Calculated properties

| compound | symmetry | system | method | remark | result | measured |
|---|---|---|---|---|---|---|
| aluminum nitride | Pbca | - | DFT-r2SCAN | - | bulk modulus B 197 GPa | AlN (wurtzite, P63mc): bulk modulus = 210 GPa (300 K, adiabatic, derived from single-crystal stiffnesses) |
| Fe5Pt4Au(110) slab | P4/m | - | DFT-r2SCAN | - | specific surface energy 2.12 J m-2 | - |
| Zr5Ge4 | P41212 | (110) surface | DFT-r2SCAN | - | specific surface energy 1.65 J m-2 | - |
| RhSn4 | P3121 | - | DFT-r2SCAN | - | magnetic moment per atom 0.00 Bohr magnetons per atom | - |
| Cs2MgBr2Cl2 | I4/mmm | - | r2SCAN+rVV10 | - | heat of formation -2.11 eV atom⁻¹ | - |
| Rb6W2O9 | I4/m | - | DFT-HSE06 | - | calculated band gap E_g 2.93 eV | - |
| SnNbO3F | P21/c | - | r2SCAN+rVV10 | - | mean atomic volume 13.9 Å³/atom | - |
| TlHoW2O8 | C2/c | - | DFT-r2SCAN | - | heat of formation -2.60 eV atom⁻¹ | - |
| Zr4N5 | C2/m | spin polarization neglected | DFT-r2SCAN | - | mass per unit volume 5.65 g/cm3; cohesive energy E_c 6.93 eV atom⁻¹; N(E_F) 0.136 per eV per atom | - |
| Ag2Te2S(001) slab | C2/m | - | RPBE | relaxed again to a c axis 28% longer than its try's | E_ads(H) from RPBE 0.11 eV; E_ads(Cl) from RPBE 0.34 eV; RPBE adsorption energy of H relative to that of Cl -0.23 eV | - |
| Ba2SrLa5Ga12 | Pmm2 | - | r2SCAN+rVV10 | - | elongation of the equilibrium crystal shape 1.02; flatness of the minimum-surface-energy crystal shape 2.75; Wulff area fraction of the main facet family 55 %; weighted surface energy γ̄ (Wulff shape) 0.65 J m-2; formation energy ΔE_f for a 5 nm crystallite -0.512 eV atom⁻¹ | - |
| AuScO2 | R-3m | - | DFT-r2SCAN | - | shear modulus 44 GPa; modulus of elasticity 121 GPa | - |
| Ti3MoN4 | I-43m | neutral N-site vacancy | DFT-r2SCAN | - | total magnetic moment change ΔM upon vacancy formation 0.00 μB | - |
| Ca2MgIn2As2Te2 | P63/mmc | - | r2SCAN+rVV10 | - | heat of formation -1.07 eV atom⁻¹ | - |
| Ti3Au2B4 | P-3m1 | - | DFT-r2SCAN | - | energy above the convex hull of competing phases 76 meV per atom; N(E_F) 0.34 per eV per atom | - |
| BaNiGeO | P4/nmm | compare: mixture | RPBE against the same mixture relaxed again | - | RPBE reaction energy for formation from the competing phases 57 meV per atom | - |